Computed values

Task: estimate the DFT (PBEsol) result for LaMn₂GeSi in I4mm (+1% equibiaxial strain in (001)).
Answer: strain normal to the (001) plane -1.070 %